Simulation summary

[r2SCAN] ScBiS2 [P1, no. 1]: computed energy gap = 0.54 eV